Calculated properties

formula & space group & theory & result \\
\hline
Ba2Ge3Si & Fmmm & r²SCAN & spectral position of the reflectivity minimum 420 nm; reflectance R(λ$_{dip}$) 39 % \\
PrAsS & Pnma, No. 62 & r²SCAN & EFG V$_{zz}$ (As) -31.0 ×10²¹ V/m²; EFG asymmetry parameter η at the As site 0.25; modulus of the arsenic nuclear quadrupole coupling e²Qq/h 233 MHz; highest-frequency As NQR line 118 MHz; EFG V$_{zz}$ (S) -2.40 ×10²¹ V/m²; EFG asymmetry parameter η at the S site 0.29 \\